{"formula": "PdCuSnBi", "sg": "P3m1", "xc": "WC", "remark": "doubtful: it includes the strain energy of another functional's geometry", "E_form [eV per atom]": -0.20}
{"formula": "MnCoPt2Pd2Ni2", "sg": "Pmmm", "case": "1 + 1 superlattice", "xc": "PBEsol", "E_form [eV per atom]": -0.10}
{"formula": "WGeSi", "sg": "Cmmm", "xc": "WC", "remark": "doubtful: it includes the strain energy of another functional's geometry", "E_form [eV per atom]": -0.18}
{"formula": "NiPd", "sg": "P4/mmm", "case": "3/3 superlattice", "xc": "MACE-MPA-0 (machine-learned potential)", "E_form [eV per atom]": 0.02}
{"formula": "In2PBr", "sg": "Pmn21", "xc": "SevenNet-0 (machine-learned potential)", "remark": "doubtful: it relaxed to a cell whose proportions differ from the given one's by over 8%", "E_form [eV per atom]": -0.30}
{"formula": "SrCaN", "sg": "P2/c", "case": "2 + 2 superlattice", "xc": "r2SCAN+D3(BJ)", "remark": "doubtful: it includes the strain energy of another functional's geometry", "E_form [eV per atom]": -0.84}
{"formula": "3R-MoSSe", "xc": "PET-OMat-S+D3(BJ) (machine-learned potential)", "E_form [eV per atom]": -0.84}
{"formula": "LaRhAs", "sg": "I41md", "xc": "PBEsol", "E_form [eV per atom]": -1.14}